DFT results

| Compound | Space group | Theory | Bulk modulus K [GPa] |
|---|---|---|---|
| C5W3Zr3 | Cm, No. 8 | MACE-MPA-0 (machine-learned potential) | 246 |
| AsCa2NZn | P4/mmm, No. 123 | PBEsol | 77 |
| Bi3Hf | Cmcm, No. 63 | PBEsol | 69 |
| Al2InNi3 | P4/mmm, No. 123 | PET-OMat-S (machine-learned potential) | 138 |
| Co5ScZr4 | P4/mmm, No. 123 | MACE-MPA-0 (machine-learned potential) | 124 |
| Nb6PtW | I4/mmm, No. 139 | PBEsol | 215 |
| HI2K | I4/mcm, No. 140 | AM05 | 8 |
| AgAuIn2Te8 | P-1, No. 2 | MACE-MPA-0 (machine-learned potential) | 28 |
| Bi5SSbTe8 | Cm, No. 8 | MACE-MPA-0+D3(BJ) (machine-learned potential) | 38 |
| AsIn6N2PSb2 | Cm, No. 8 | PBEsol | 60 |
| Fe3InPbSn | Amm2, No. 38 | PBEsol | 99 |
| Ag5Cu2 | C2/m, No. 12 | EAM (force field) | 116 |
| Ni2Pd | Immm, No. 71 | PBEsol | 213 |
| I6KMnSb | P312, No. 149 | PBEsol | 11 |
| Fe2Pd6Au | Fmmm | MACE-MPA-0 (machine-learned potential) | 157 |
| AuRbS2 | Cmcm, No. 63 | PBEsol | 18 |